| crystal | space group | case | method | remark | result |
|---|---|---|---|---|---|
| gas-phase dissociation Y(iPr-fmd)3⁺ → Y(iPr-fmd)2 + iPr-fmd⁺ (rearranged) | - | iPr-fmd: N,N'-diisopropylformamidinato | ωB97M-V//ωB97X-D3(BJ) | not checked against measurements | dissociation energy at 0 K 4.23 eV |
| hafnium dioxide | Pca2₁, No. 29 | Ti_Hf-Zr_Hf complex, charge +1, spin 1/2, about C1 symmetry, nucleus: Hf with 7 O at 2.02 to 2.22 Å, 3.16 Å from the atom with the most spin | PBEsol on HSE06 geometries | a lower, rearranged state exists; the electron may be partly the host's own | net unpaired spin inside the atomic Voronoi polyhedron -0.004 electrons |
| α-cristobalite SiO₂(101) with a single-silanol density of 4.9 nm⁻² | - | band of the O-H stretch of hydrogen-bonded OH bonded to Si (the lower in wavenumber of 2 such; one mode per cell) at the reacting site after the step Hf-O-H* + ZnEt2 → Hf-O-ZnEt* + C2H6 (earlier: HfCl4 binds at O-H and loses Cl as HCl, then H2O replaces the grafted group's Cl with OH, releasing HCl (three times)), 1.6 nm² cell | r2SCAN+rVV10 | the product may have lower forms | average interatomic distance in the bonds that stretch 1.003 Å; Cartesian interatomic force constant along the bond 31.6 eV/Å²; hydrogen-bonding distance r(H···O) 1.60 Å |
| the intermediate in the aqueous oxidation of the Si-Si bond of Si(OSiH3)(SiH3)(OH)-SiH3 (a cluster model of silicon with oxygen) by peracetic acid | - | 3 further explicit waters, etchant at 1 mol/L, multistep oxidation; at this point: adduct | ωB97M-V/SMD//B3LYP-D4 | - | intrinsic atomic orbital (IAO) charge on the Si center 1.11 e; charge of the departing Si atom in the intrinsic atomic orbital basis 0.30 e |